Formula; Functional; Result
Nb-doped WS2 (10^20.7 cm⁻³) grown at 1100 °C with an anion share of 0.7; VASP (PBEsol with hybrid band edges); "log10 hole carrier concentration (cm-3) 20.70; dopant chemical potential relative to saturation 0.185 eV"
phosphorus-doped ZnTe with a dopant concentration of 10^17.05 cm⁻³, annealed at 400 °C after growth at 900 °C, an anion share of 0.4 and a hydrogen partial pressure of 10^0 bar; our DFT code (r2SCAN); "log10 hole carrier concentration (cm-3) 18.13; acceptor ionisation energy 0.0447 eV; dopant chemical potential relative to saturation -1.17 eV"
4H-SiC:Al ([Al] = 10^20.3 cm⁻³, growth temperature 2200 °C, anion share 1); HSE06 defect energies in mass action; "log10 hole carrier concentration (cm-3) 19.38; log₁₀ solid solubility (cm⁻³) 20.30; dopant chemical potential relative to saturation -0.000527 eV"
Ge grown at 800 °C and doped with Ga to 10^18 cm⁻³; VASP (PBEsol with hybrid band edges); "log10 hole carrier concentration (cm-3) 18.00; acceptor ionisation energy 0.00817 eV; log₁₀ solid solubility (cm⁻³) 20.58; dopant chemical potential relative to saturation -1.09 eV"